Crystal & Space group & System & Functional & Result \\
\hline
ordered Mo0.25W0.75 & No. 71 & ε_biax = -2% in the (010) plane & DFT-r2SCAN & DOS within ~0.2 eV of E_F 0.442 states/eV per atom; average Fermi velocity 7.774 10⁵ m/s; strain energy 23.48 meV per atom; half-trace of the in-plane stress tensor (compression negative) -12.18 GPa \\
TiMgTeO6 & No. 149 & - & DFT-HSE06 & lowest ω_opt(Γ) (< 0 if imaginary) 95.03 cm-1 \\
InTl2K3I6 & No. 8 & - & DFT-PBEsol & direction-averaged hole mass m_h (harmonic mean) 1.446 m_e; G_H 5.67 GPa; E_VRH 15.05 GPa; maximum zone-centre phonon frequency ω_max of the modelled cell 111.0 cm-1; excess enthalpy over a mechanical mixture of R3m KTlI2 and R3m KInI2 -0.010 meV per atom; ν (Hill average) 0.328 \\
ordered Mg0.2Cd0.4Hg0.4Te & No. 119 & - & AM05 & mean atomic volume 35 Å3/atom \\
Sn2InTe3 & No. 164 & - & DFT-r2SCAN & computed band gap E_g 0.0 eV \\
SnHgAs2 & No. 122 & - & vdW-DF3-opt2 & mean atomic volume 29 Å3/atom \\
Ta2TiC3 & No. 71 & - & DFT-r2SCAN & mean atomic volume 11 Å3/atom \\
NiAl2S4 & C2/m & - & r²SCAN+rVV10 & computed band gap E_g 1.2 eV \\